Calculated properties

crystal & symmetry & functional & remark & maximum zone-center phonon frequency (no LO-TO splitting) [cm^-1] \\
\hline
LaAsP4 & P21/m & r²SCAN & without LO-TO splitting & 485 \\
Ce2NCl3 & Ibam & r2SCAN+U & without LO-TO splitting & 565 \\